Compound	Space group	Case	Method	Remark	Result
ruthenium	P6_3/mmc	isolated [2-1-10] nanowire with a diameter of 0.44 nm, made, 3 atoms per repeat	PBEsol on rescaled r2SCAN geometries	-	g(E_F), electronic density of states per atom at the Fermi level 1.49 states/(eV atom)
a C dangling bond (backed by three Si) near the interface of nitrided SiO2 on 4H-SiC(11-20)	-	0.8 Å into the 4H-SiC from interface 1	TASK	one site in one model; one charge is only metastable; the same calculation in HSE06 failed its lab check	defect level (+1/0) above E_V of 4H-SiC -0.56 eV
low-density a-InGaZnO4 model with ρ = 5.53 g·cm⁻³	-	O atom (bonded to 1 In, 2 Ga and 1 Zn; 3.66 Å from the defect) at interstitial H (charge -1; as H on metal; nearest metals Zn at 1.6 Å, Zn at 2.0 Å, Zn at 2.6 Å, Ga at 3.1 Å and Ga at 3.2 Å)	LAK on r2SCAN geometries	such values missed their lab check; a learned potential made the glass; usually not the lowest form at this charge; the sign means little, as η is near 1	C_Q(¹⁷O) -2.79 MHz
Pt5Bi8I3	C2/m	r2SCAN structure, axes b < c < a	DFT-PBEsol	without dispersion, so weakly bound layers or chains may lie too far apart	average Fermi velocity 4.73 ×10⁵ m/s
α-cristobalite SiO2(101) at a coverage of 4.9 NH2 nm⁻²	-	band of the symmetric N-H stretch of weakly hydrogen-bonded NH2 bonded to Si (the higher in wavenumber of 2 such; 3 modes per cell) at the reacting site before the step N-H* + HfCl4 → N-HfCl3* + HCl, 1.6 nm² cell	DFT-PBEsol	one of several forms of this termination	mean bond length ⟨r⟩ of the stretching bonds 1.032 angstrom
ZnO in the flat-layer P6_3/mmc-type hexagonal structure (planarity imposed), 16.7% of cation sites occupied by Sr	-	stress-free, one quasi-random Zn40Sr8O48 cell	DFT-PBEsol	not checked against measurements	ΔE vs. wurtzite (B4) 131.8 meV per formula unit
reaction cyclo[CH(Si)CHCHCHCH]* → (Cp)* + Si* on Si-terminated Mo3Si(110)	-	-	harmonic transition-state theory on rev-vdW-DF2	this method missed its lab check on barriers	lg(k_fwd/s⁻¹) at 200 °C 10.2; lg(k_fwd/s⁻¹) at 300 °C 10.6; lg(k_fwd/s⁻¹) at 400 °C 10.8; log10 k_b (s⁻¹ per site, unit coverages) at 300 °C 7.1
LaRuSi3	I4mm	r2SCAN structure	HSE06 + Boltzmann transport with a constant mean free path	the same calculation in r2SCAN missed its lab check	apparent charge-carrier density from the modulus of the mean Hall constant at 295 K 4.82 ×10²² cm⁻³; Hall mobility at 295 K divided by the mean free path in nm 0.751 cm² V⁻¹ s⁻¹